DFT results

| Formula | Space group | Case | Method | Remark | Result |
|---|---|---|---|---|---|
| TcKCl3 | Cc, monoclinic | - | r²SCAN | - | unit cell dimension a 8.377 angstrom; b lattice parameter 14.04 angstrom; c-axis lattice parameter 8.811 angstrom |
| SnPt4 | C2/c, monoclinic | neutral Va_{Sn} center, 30-atom simulation cell | r²SCAN | - | electronic DOS in a window of about ±0.4 eV centered on the Fermi energy 0.613 states/eV per atom |
| Ga2Mg4N | I41/amd, tetragonal | (110) surface, d_slab = 7.5 Å | DFT-LDA | doubtful: it includes the strain energy of another functional's geometry | surface energy 1.26 J/m² |
| Re2SSe3 | P-1, triclinic | free-standing 2D crystal, layer count 2 | optB88-vdW | - | ionization potential (IP) 5.42 eV |
| Ta2Nb | P-3m1 | (10-10) surface, 8.0 Å film | r²SCAN | - | electronic DOS in a window of about ±0.2 eV centered on the Fermi energy 1.442 states/eV per atom |
| Mo5Sb4 | I4/m, tetragonal | Sn_{Sb} center, 1/12 substitution | r2SCAN+rVV10+SOC | - | electronic DOS in a window of about ±0.4 eV centered on the Fermi energy 0.560 states/eV per atom |
| Cu4Ni4Sr3 | I-42m, tetragonal | Ca_{Sr} center, 1/9 substitution | GGA-PBEsol | - | substitutional energy -0.14 eV |
| Si5C3 | I-42m, tetragonal | - | r²SCAN | - | E_f 0.04 eV atom⁻¹ |
| BiSb3Ge2O10 | P1 | - | GGA-PBEsol | - | E_f -1.51 eV atom⁻¹ |
| D019 Ir3W | - | Y_{W} center, 1/6 substitution | r²SCAN | - | substitutional energy -0.68 eV |
| K2BC3N3 | Fdd2, orthorhombic | S_{N} center (4-fold site), 1/12 substitution | GGA-PBEsol | - | total spin magnetic moment of the cell 1 Bohr magnetons; maximum site-projected spin moment 0.279 Bohr magnetons |
| BaCaZnS3 | Cmcm | Cd substituting for Zn, 1 in 6 | GGA-PBEsol | - | calculated max. energy gap near EF 2.010 eV; calculated highest occupied to lowest unoccupied eigenvalue gap 2.010 eV |
| Bi2MnMgS4Br2 | C2/m, monoclinic | - | r²SCAN | not the ground state | unit cell dimension a 12.73 angstrom; b lattice parameter 3.928 angstrom; c-axis lattice parameter 9.583 angstrom |
| MnTi6P2 | P-62m, hexagonal | - | PET-OMat-S (machine-learned potential) | without LO-TO splitting | highest-frequency Γ mode without LO–TO splitting 341 cm^-1 |
| Au2MgSrGe2 | C2/m, monoclinic | In_{Au} center, 1/8 substitution | HSE | - | electronic DOS in a window of about ±0.4 eV centered on the Fermi energy 0.333 states/eV per atom |
| Ba2InReO6 | Fm-3m | Pb substituting for In, 1 in 4 | GGA-PBEsol | - | unit cell dimension a 8.296 angstrom; average distance from the dopant site to its 6 nearest neighbors 2.360 angstrom; change in cell volume per atom 3.391 % |